Calculated properties

We ran LDA on As(Ge) in Si2CGe in P-4m2, no. 115 (1 in 8) and found that its density of states within about 0.4 eV of the Fermi level is 0.135 states/eV per atom.
We ran LDA on Va(Fe)^{×} (next to 8 Fe) in Fe3Si in Fm-3m, no. 225 (32-atom cell) and found that its density of states within about 0.4 eV of the Fermi level is 1.079 states/eV per atom, its spin polarisation near the Fermi level is 20.68 % and its largest spin moment on one atom is 2.343 μB.
When Va(Fe)^{×} in tetragonal Fe2B in I4/mcm, no. 140 (24-atom cell) is calculated with GGA-PBEsol, the density of states within about 0.4 eV of the Fermi level is 0.887 states/eV per atom, the spin polarisation near the Fermi level is -7.00 %, the net spin moment of the cell is 24.01 μB and the largest spin moment on one atom is 2.038 μB.
When Si3Ge2C7 in Cm is calculated with r²SCAN, the density of states within about 0.4 eV of the Fermi level is 0.106 states/eV per atom.
When a neutral Ti vacancy (site 3 of 3) in Ti3Hf2C2N3 in R3m (40-atom cell) is calculated with LAK, the density of states within about 0.4 eV of the Fermi level is 0.291 states/eV per atom.
We ran GGA-PBEsol on a neutral Cd vacancy (next to 9 Cd and 3 Sn) in Cd5Sn in R32 (24-atom cell) (remark: doubtful) and found that its density of states within about 0.4 eV of the Fermi level is 0.364 states/eV per atom.
We ran optB88-vdW on Sn substituting for Si in Si4GeC3 in P-43m (1 in 16) (remark: doubtful) and found that its density of states within about 0.4 eV of the Fermi level is 0.101 states/eV per atom.
When Te(Se) in NiAsSe in P2_13, no. 198 (1 in 8) is calculated with GGA-PBE, the density of states within about 0.4 eV of the Fermi level is 0.498 states/eV per atom.
When ordered Ta0.6Nb0.4C in R-3m, no. 166 is calculated with LDA, the density of states within about 0.4 eV of the Fermi level is 0.333 states/eV per atom.
When Mn(Ni) in cubic Laves phase CaNi2 (25% Mn) is calculated with r²SCAN+rVV10, the density of states within about 0.4 eV of the Fermi level is 0.486 states/eV per atom, the spin polarisation near the Fermi level is -16.81 %, the net spin moment of the cell is 4.167 μB and the largest spin moment on one atom is 3.671 μB.
We ran GGA-PBE on W substituting for Ta in a sheet of Ta2PdS6 (16.7% W) and found that its density of states within about 0.4 eV of the Fermi level is 0.169 states/eV per atom.
We ran MS2 on Ru3Cu4Al3 in Pm, no. 6 and found that its density of states within about 0.4 eV of the Fermi level is 0.561 states/eV per atom.
We ran GGA-PBEsol on Va(Ti)^{×} in Hf2TiCN2 in P-3m1, no. 164 (24-atom cell) and found that its density of states within about 0.4 eV of the Fermi level is 0.205 states/eV per atom.
When Va(Mo)^{×} in Ti3MoAl2N2 in P3m1, no. 156 (32-atom cell) is calculated with GGA-PBE, the density of states within about 0.4 eV of the Fermi level is 0.500 states/eV per atom.
When rock-salt ScS in Fm-3m, no. 225 is calculated with r²SCAN, the density of states within about 0.4 eV of the Fermi level is 0.503 states/eV per atom.
We ran WC on Va(N)^{×} (next to 3 Mo and 3 W) in ordered W0.25Mo0.75N in P-3m1, no. 164 (32-atom cell) and found that its density of states within about 0.4 eV of the Fermi level is 0.410 states/eV per atom.